r2SCANh gives Ba8Sr8Ti15SiO48 in I4mm a computed energy gap including spin-orbit interaction of 3.08 eV, a density ρ of 5.63 g/cm3 and a ΔE vs. competing phases of 24 meV atom⁻¹.
HSE06 (with r2SCAN's spin-orbit coupling added) predicts that orthorhombic BVO (gap: HSE06, wavelength: 589, thickness: 500) has a computed energy gap including spin-orbit interaction of 3.57 eV and a computed band gap indirectness with SOC (E_dir − Eg) of 0.00 eV.
HSE06 gives monoclinic Gd₁₂Nb₃VO₂₈ in C2/m a computed energy gap including spin-orbit interaction of 3.05 eV.
HSE06 gives tetragonal Sr₁₆HfSn₁₅O₄₈ in I4/m a computed energy gap including spin-orbit interaction of 3.77 eV, a density ρ of 6.49 g/cm3 and a ΔE vs. competing phases of 7 meV atom⁻¹.